Computed values

With transition-state theory on r²SCAN+rVV10 (no better than guessing on published processes), we obtain for the initial uptake of HfCl4 after the inhibitor 2,2,6,6-tetramethyl-3,5-heptanedione (enol) (100 Pa; a full layer wherever it stays) on clean W(110) compared with amorphous SiO2 with an OH density of 4.1 nm⁻² (precursor at 10 Pa) (remark: this method missed its lab check on sticking probabilities; first steps on ideal surfaces, not a film's selectivity; one patch of a glass that a learned potential made; the slab has a lower form; this approach missed its lab check on selectivity; uptake on SiO2 is rough; uptake on W(110) is rough) a log10 of the relative uptake rate on W(110) versus SiO2 at 150 °C of -7.8, a log10 of the relative uptake rate on W(110) versus SiO2 at 250 °C of -5.5 and a log10 of the relative uptake rate on W(110) versus SiO2 at 350 °C of -4.8.